crystal; space group; method; theoretical bandgap [eV]
C3H; R-3m; HSE06; 4.76